DFT results

1. gas-phase reaction Ca(dmamp)2 → Ca(dmamp) + dmamp, dmamp: 1-dimethylamino-2-methyl-2-propoxo: ωB97M-V//PBE0-D3(BJ) (remark: not checked against measurements) bond dissociation enthalpy at 298 K 464.3 kJ/mol, Gibbs energy of reaction at 298 K and 1 bar 404 kJ/mol, Gibbs energy of reaction at 500 K and 1 bar 360 kJ/mol, Gibbs energy of reaction at 700 K and 1 bar 316 kJ/mol
2. intermediate in the aqueous cleavage of the Si-H bond of Si(SiH3)3-H (a cluster model of silicon) by water (helped by NH3), 3 further explicit waters, etchant at 1 mol/L, associative path; at this point: adduct: B3LYP-D4/C-PCM Si-H distance (bond to the leaving group) 1.494 Å, Si-O distance (new bond) 1.872 Å, angle between the new bond and the bond to the leaving group 87 degrees